β-Ga2O3 (C2/m), Fe on Ga's site, in its lowest form at each charge; DFT-HSE06 (remark: the supercell may bias an open shell's anisotropy; not checked against measurements); change in formation energy at a hydrostatic volume change of -1.5% (charge 0) 31 meV; change in formation energy at a hydrostatic volume change of +1.5% (charge 0) -30 meV; change in formation energy at -2% biaxial strain in the (001) plane (charge 0) 56 meV; change in formation energy at +2% biaxial strain in the (001) plane (charge 0) -60 meV; change in formation energy at -1% strain under uniaxial stress along [100] (charge 0) 8 meV; change in formation energy at +1% strain under uniaxial stress along [100] (charge 0) -8 meV
PF3* dissociation to PF2* + F* on the CoSi(100) surface exposing both Co and Si; r2SCAN+rVV10//rev-vdW-DF2 (remark: not checked against measurements; the slab's lower magnetic state isn't used); reaction energy (each species adsorbed separately) 0.30 eV
hydroxylated monoclinic-phase HfO2 (-111), OH site density 2.3 per nm² terminal plus 2.3 per nm² bridging, reaction (O)2Hf(NMe2)2* + H2O → (O)2Hf(NMe2)(OH)* + HNMe2 (co-reactant's ligand exchange; following O-H* + Hf(NMe2)4 → O-Hf(NMe2)3* + HNMe2 and then O-H* + O-Hf(NMe2)3* → (O)2Hf(NMe2)2* + HNMe2; the grafted Hf is bonded to four O of the surface), periodic surface cell, 1.31 nm²; ωB97M-V//r2SCAN+rVV10 (remark: r2SCAN+rVV10 missed its lab check on barriers; the barrier may be largely the molecule's release from another site); activation barrier (from the adsorbed state) 0.94 eV; transition-state energy (relative to the separated reactants) -0.60 eV; reverse barrier (from the adsorbed products) 1.19 eV; overall barrier (largest rise from any state to a later one, desorption included) 1.30 eV
CHC(O)CHCC(C)CC adsorbed on the Ru (10-11) facet; optB88-vdW//rev-vdW-DF2 (remark: the same calculation in rev-vdW-DF2 missed its lab check); formation energy (against CH4(g), H2O(g) and H2(g)) 9.37 eV
interstitial lithium impurity in amorphous hydrogenated carbon (a-C:H, 36% H), EF at midgap; DFT-r2SCAN (remark: not checked against measurements; the glass is a bond-switching model; no lower charge was tried; charge or spin leaves the guest in some cells); most stable charge state 0.00 e
gas-phase reaction Al(N(CH3)2)2(CH3) → Al(N(CH3)2)2 + CH3; ωB97M-V//PBE0-D3(BJ) (remark: not checked against measurements); reaction enthalpy at 298 K 367.5 kJ/mol
non-crystalline SiO2 with 4.1 surface OH groups per square nanometer, MoO2Cl2 adsorbed on a full inhibitor layer of 2,2,6,6-tetramethyl-3,5-heptanedione (enol) (bound by Hthd + OH* → C11H19O2* + H2O; 1.4 per nm²), simulation cell cross-section 1.45 nm²; transition-state theory on r2SCAN+rVV10 (remark: not checked against measurements; one patch of a glass that a learned potential made; the reference layer relaxed to a lower form; the slab has a lower form; with estimated vibrations); Arrhenius activation energy of molecular desorption (400 °C) 0.61 eV; log10 of the prefactor of molecular desorption in s⁻¹ (400 °C) 17.6; log10 of the rate constant of molecular desorption in s⁻¹ (250 °C) 11.6; log10 of the rate constant of molecular desorption in s⁻¹ (400 °C) 13.0
interstitial H in amorphous In-Ga-Zn oxide (In:Ga:Zn = 3:2:1), 174-atom sample no. 2; DFT-r2SCAN (remark: a learned potential made the glass; the activation energy is too high, to judge by measurements); long-range migration barrier from the deepest site (charge +1) 1.11 eV
Te substitutional at the S site of freestanding single-layer 1T-SnS2; rev-vdW-DF2 (remark: one charge is never the lowest in HSE06 (negative U); such values missed their lab check); transition level above valence band (+2/+1) -0.15 eV; transition level below conduction band (+2/+1) 1.64 eV; transition level relative to the vacuum level (+2/+1) -7.10 eV; transition level above valence band (+1/0) -0.08 eV; transition level below conduction band (+1/0) 1.57 eV; transition level relative to the vacuum level (+1/0) -7.03 eV
wurtzite-type AlN with calcium substituted on 16.7% and titanium on 16.7% of the cation sites, zero stress, single Al32Ca8Ti8N48 SQS, homogeneous polarization switching via the nonpolar h-BN-like phase; DFT-r2SCAN (remark: the same calculation in r2SCAN+rVV10 missed its lab check; real films switch at far lower fields); intrinsic coercive field from the path's steepest slope (forward) 24.3 MV/cm; intrinsic coercive field from the path's steepest slope (backward) 21.6 MV/cm
dissociative ionization of gaseous Pd(CO) by electron impact yielding Pd⁺ + CO + 2 e⁻; CCSD(T)//ωB97X-D3(BJ) (remark: not checked against measurements; a large triples correction); thermochemical threshold energy at 0 K 10.10 eV
gaseous PdI, name: palladium monoiodide; ωB97M-V//ωB97X-D3(BJ) (remark: not checked against measurements; includes a large, rough spin-orbit shift; a ground state's spin is unsure); adiabatic ionization energy 8.65 eV
reaction Ir(MeCp)(chd)* + O* → Ir(cyclo[CH2CHCHCHCHCH])(MeCp)* + OH* on Ir(211), chd: 1,3-cyclohexadiene; rev-vdW-DF2 (remark: this method missed its lab check; a much lower path may exist); activation barrier from the separately adsorbed reactants 1.80 eV
Hf0.5Zr0.5O2/SiO2 bilayer on (001) silicon, mean line of the regular O atoms inside the amorphous SiO2 on the channel's lower face in a stack; r2SCAN ΔSCF on HSE06 geometries (remark: one small model of the interface; includes this model's interface dipole); core-level O 1s binding-energy shift (relative to the mean line inside the amorphous SiO2 on the channel's upper face) -0.01 eV
clean Ge(001)-2×1, reaction C2H4(g) → C2H4* (addition to dangling bonds; one C atom bonds to each site) at neighbouring atoms of two dimers in one row (bare Ge and bare Ge), 2.56 nm² cell; HSE06-D3(BJ)//r2SCAN+rVV10 (remark: r2SCAN+rVV10 missed its lab check on barriers); activation barrier (from the adsorbed state) 0.43 eV; transition-state energy (relative to the separated reactants) -0.30 eV; reverse barrier 0.85 eV
hydroxylated ZrO2(-111) in the monoclinic phase, with 4.5 bridging OH/nm², reaction [C2H3O2]* + Hf(NMe2)4 → NMe2* + [C2H3O2]Hf(NMe2)3* (Hf(NMe2)4 = tetrakis(dimethylamido)hafnium) at a full inhibitor layer of acetic acid (bound by AcOH + OH* → C2H3O2* + H2O; 4.5 per nm²), less one molecule per cell,, simulation cell cross-section 1.33 nm²; optB88-vdW//r2SCAN+rVV10 (remark: not checked against measurements; an unconfirmed saddle); transition-state energy (relative to the separated reactants) 0.01 eV; activation barrier (from the adsorbed state) 1.25 eV
gas-phase reaction Zr(OiPr)4 + NH3 → Zr(NH2)(OiPr)3 + iPrOH; transition-state theory on ωB97M-V//PBE0-D3(BJ) (remark: not checked against measurements; the saddle lies below the separated products; the barrier from the reactants' complex may be much higher); log10 of the rate per molecule in s⁻¹ under 100 Pa of the co-reactant (200 °C) -3.7; log10 of the rate per molecule in s⁻¹ under 100 Pa of the co-reactant (300 °C) -2.9; log10 of the rate per molecule in s⁻¹ under 100 Pa of the co-reactant (400 °C) -2.3
perovskite SrHfO3 with 4 Ca for Sr in 8 formula units, one quasi-random cell, stress-free, space group Pm, pseudocubic axes a ≤ b ≤ c; DFT-PBEsol (remark: the same calculation in r2SCAN+rVV10 missed its lab check; the perovskite cell's tilts and polarity may come from its cation order; the cell is polar, so this may be a frozen ferroelectric's response); soft-mode frequency along a 178 cm-1; soft-mode frequency along b 155 cm-1; soft-mode frequency along c 185 cm-1; soft-mode share of the ionic permittivity along a 0.10; soft-mode share of the ionic permittivity along b 0.11; soft-mode share of the ionic permittivity along c 0.10
amorphous In-Ga-Zn oxide (In:Ga:Zn = 10:1:1), O atom (neighbours In at 2.17 Å (which has 6 O), In at 2.18 Å (5 O), In at 2.33 Å (7 O), In at 2.59 Å (6 O)), defect-free, quenched sample 2, 1 eV broadening, energy scale calibrated to ZnO's measured peak; LAK with a full core hole on r2SCAN geometries (remark: not checked against measurements; a learned potential made the glass); peak cross-section of the O K-edge absorption (1st of 3 peaks) 1.16 Mb; peak cross-section of the O K-edge absorption (2nd of 3 peaks) 0.73 Mb; peak cross-section of the O K-edge absorption (3rd of 3 peaks) 0.50 Mb
cyclo[CH2CH2CH2CHCH] adsorbed on Mo/Si-terminated tetragonal MoSi2(110); optB88-vdW//rev-vdW-DF2 (remark: the same calculation in rev-vdW-DF2 missed its lab check on binding energies); harmonic free energy of adsorption at 10 Pa (200 °C) 0.23 eV; harmonic free energy of adsorption at 10 Pa (300 °C) 0.51 eV; harmonic free energy of adsorption at 10 Pa (400 °C) 0.80 eV
purple plague (AuAl2) (Fm-3m, #225), at the r2SCAN equilibrium geometry; r2SCAN + SOC + Boltzmann transport with a constant mean free path (remark: the same calculation in r2SCAN missed its lab check); apparent carrier density from the size of the mean Hall coefficient at 295 K 2.69 ×10²² cm⁻³; Hall mobility at 295 K per nm of mean free path 2.07 cm²/(V s)
wurtzite zinc(II) oxide (P63mc, #186), complex of a S-for-O substitution and H in an interstitial position, charge +1, Cs symmetry, local vibrational mode: the 4th highest of 4 found about its light atoms, mostly of atoms other than the defect's H, in a phonon gap; DFT-r2SCAN (remark: its lab check passed, but had no case like this; further local modes may be missing); isotope shift of the harmonic wavenumber (D in place of the defect's H) -4.8 cm-1; harmonic H/D wavenumber ratio (D in place of the defect's H) 1.015; isotope shift of the harmonic wavenumber (¹⁸O in place of ¹⁶O at an O 0.98 Å from the defect's H) -11.6 cm-1
zinc-blende boron phosphide (F-43m, #216), Cl in an interstitial position; G₀W₀@r2SCAN + r2SCAN relaxation energies (remark: a lower state may be missing; not converged with the cell's size; not checked against measurements); transition level above valence band (+1/0) 1.52 eV
Nb (niobium metal) (Im-3m, #229), freestanding 1.83-nm-thick (100)-oriented thin film, at 300 K, for charge transport in the [011] direction in a slab of 11 atomic planes; RPBE on rescaled r2SCAN geometries (remark: not checked against measurements); ballistic conductance per width (Fermi level shifted by -0.2 eV) 33.2 G₀/nm; ballistic conductance per width (Fermi level shifted by -0.1 eV) 30.8 G₀/nm; ballistic conductance per width (Fermi level shifted by +0.1 eV) 22.8 G₀/nm; ballistic conductance per width (Fermi level shifted by +0.2 eV) 20.4 G₀/nm